Simulation summary

(Ca, Ti)-codoped w-AlN with Ca on 16.7% and Ti on 16.7% of cation sites, (0001) film, -2% biaxial strain, one Al₃₂Ca₈Ti₈N₄₈ SQS by r2SCAN+rVV10 → average QTAIM atomic charge of Al 2.49 e, average QTAIM atomic charge of Ca 1.42 e, average QTAIM atomic charge of Ti 2.01 e, average QTAIM atomic charge of N -2.23 e
(Zn, Ti)-codoped w-Al₀.₇₅Sc₀.₂₅N with Zn on 8.33% and Ti on 8.33% of cation sites, no applied stress, one SQS realization with cell contents Al₂₈Sc₁₂Ti₄Zn₄N₄₈ by r2SCAN+rVV10 → average QTAIM atomic charge of Al 2.49 e, average QTAIM atomic charge of Ti 2.04 e, average QTAIM atomic charge of Sc 1.89 e, average QTAIM atomic charge of Zn 1.09 e, average QTAIM atomic charge of N -2.19 e
layered hexagonal AlN alloyed with Sc (8.33% of the cation sublattice), flat layers imposed, wz (0001) in-plane lattice, ε_∥ = -2%, 1 SQS, Al₄₄Sc₄N₄₈ by r2SCAN+rVV10 → average QTAIM atomic charge of Al 2.53 e, average QTAIM atomic charge of Sc 1.84 e, average QTAIM atomic charge of N -2.47 e
(Mg, Hf)-codoped w-AlN with Mg on 8.33% and Hf on 8.33% of cation sites, (0001) film, -2% biaxial strain, one Al₄₀Mg₄Hf₄N₄₈ SQS by r2SCAN+rVV10 → average QTAIM atomic charge of Al 2.50 e, average QTAIM atomic charge of Mg 1.69 e, average QTAIM atomic charge of Hf 2.31 e, average QTAIM atomic charge of N -2.42 e
B-doped wurtzite Al₀.₆₇Sc₀.₃₃N with B on 8.33% of cation sites, (0001) film, -1% biaxial strain, one Al₂₈Sc₁₆B₄N₄₈ SQS by r2SCAN+rVV10 → average QTAIM atomic charge of Al 2.50 e, average QTAIM atomic charge of Sc 1.89 e, average QTAIM atomic charge of B 2.25 e, average QTAIM atomic charge of N -2.27 e
layered hexagonal (held flat) AlN with Dy on 33.3% of the cation sites, stress-free, one quasi-random Al32Dy16N48 cell by r2SCAN+rVV10 → average QTAIM atomic charge of Al 2.49 e, average QTAIM atomic charge of Dy 1.87 e, average QTAIM atomic charge of N -2.28 e
monoclinic (P21/c) Hf0.5Zr0.5O2 with Al on 6.25% of the cation sites, Gd on 6.25% of the cation sites and compensating vacancies on 3.12% of the O sites, stress-free, one quasi-random Hf14Zr14Al2Gd2O62 cell by r2SCAN+rVV10 (remark: a more distorted form of the stress-free monoclinic phase is lower) → average QTAIM atomic charge of Al 2.59 e, average QTAIM atomic charge of Hf 2.71 e, average QTAIM atomic charge of Zr 2.67 e, average QTAIM atomic charge of Gd 2.20 e, average QTAIM atomic charge of O -1.37 e
tetragonal (P42/nmc) Hf0.5Zr0.5O2 with Al on 6.25% of the cation sites and compensating vacancies on 1.56% of the O sites, clamped to the polar phase's (111) plane at -1% biaxial strain, in its own lowest orientation, one quasi-random Hf15Zr15Al2O63 cell by r2SCAN+rVV10 (remark: the tetragonal cell is distorted, and is tetragonal only on average) → average QTAIM atomic charge of Al 2.59 e, average QTAIM atomic charge of Hf 2.73 e, average QTAIM atomic charge of Zr 2.69 e, average QTAIM atomic charge of O -1.37 e
wurtzite Al0.83Sc0.17N with Gd on 4.17% of the cation sites, stress-free, one quasi-random Al38Sc8Gd2N48 cell by r2SCAN+rVV10 → average QTAIM atomic charge of Al 2.49 e, average QTAIM atomic charge of Gd 1.85 e, average QTAIM atomic charge of Sc 1.88 e, average QTAIM atomic charge of N -2.37 e
layered hexagonal polymorph of Al₀.₆₇Sc₀.₃₃N (kept unbuckled) containing 8.33% magnesium in its cation sublattice and 8.33% oxygen in its anion sublattice, no applied stress, one SQS realization with cell contents Al₂₈Sc₁₆Mg₄N₄₄O₄ by r2SCAN+rVV10 → average QTAIM atomic charge of Al 2.51 e, average QTAIM atomic charge of Sc 1.89 e, average QTAIM atomic charge of Mg 1.71 e, average QTAIM atomic charge of N -2.29 e, average QTAIM atomic charge of O -1.60 e
(Ca, V)-codoped w-AlN with Ca on 33.3% and V on 16.7% of cation sites, no applied stress, one SQS realization with cell contents Al₂₄Ca₁₆V₈N₄₈ by r2SCAN+rVV10 → average QTAIM atomic charge of Al 2.48 e, average QTAIM atomic charge of V 1.94 e, average QTAIM atomic charge of Ca 1.44 e, average QTAIM atomic charge of N -2.04 e
tetragonal (P42/nmc) Hf0.5Zr0.5O2 with Al on 3.12% of the cation sites and Ta on 3.12% of the cation sites, stress-free, one quasi-random Hf15Zr15AlTaO64 cell by r2SCAN+rVV10 → average QTAIM atomic charge of Al 2.59 e, average QTAIM atomic charge of Hf 2.74 e, average QTAIM atomic charge of Zr 2.70 e, average QTAIM atomic charge of Ta 3.04 e, average QTAIM atomic charge of O -1.36 e